CsF5RbV (Cmcm); PBE+U; net magnetic moment μ 0.2 μB/atom
Pb2NbRuO6 (P4/mmm); LDA; net magnetic moment μ 0.1 μB/atom